- Na$_2$Cu$_2$(P$_2$O$_7$)F$_2$ (C2/c): r²SCAN+U mean Bader atomic volume of sodium 8.4 Å^3, mean Bader atomic volume of copper 10.0 Å^3, mean Bader atomic volume of phosphorus 2.8 Å^3, mean Bader atomic volume of oxygen 14.5 Å^3, mean Bader atomic volume of fluorine 15.1 Å^3
- Ca$_2$Pt$_3$Al$_4$Si (P-4m2): DFT (r2SCAN) mean Bader atomic volume of calcium 13.5 Å^3, mean Bader atomic volume of platinum 34.7 Å^3, mean Bader atomic volume of aluminum 7.7 Å^3, mean Bader atomic volume of silicon 24.4 Å^3
- Sr$_8$CuN$_2$ (C2/m): r²SCAN+rVV10 elastic stiffness C46 1.7 GPa
- Ag$_4$Zn$_8$In (Pmm2): DFT (r2SCAN) ρλ figure of merit along the worst transport axis 18.8 ×10⁻¹⁶ Ω m²